HSE predicts that Pd₂HfMg in Fm3̄m, no. 225 has an atomic volume of 17 Å³ per atom.
EAM (force field) gives Ni₃Pt₂ in R3̄m, no. 166 an atomic volume of 12 Å³ per atom.
HSE predicts that Zn₂Pt₃Sb in P3̄m1, no. 164 (remark: doubtful: it relaxed to a cell whose proportions differ from the given one's by over 8%) has a N(E) within ~0.2 eV of EF of 0.228 states/eV per atom.
PET-MAD-S 1.6 (machine-learned potential) gives BaB₂SiTe₆ in P1, no. 1 an atomic volume of 29 Å³ per atom.